Computed values

Calculations on CaHfS3 [Pnma] with r2SCAN+rVV10 yield a net spin moment of 0.00 μ_B/atom. With r2SCANh, we obtain for Sn7TaO16 [C2] a net spin moment of 0.00 μ_B/atom. Calculations on Ba15O32Sn8Sr [Cm] with r2SCANh yield a net spin moment of 0.00 μ_B/atom. Calculations on GeLu2Te [R-3m] with r2SCAN+rVV10 yield a net spin moment of 0.00 μ_B/atom.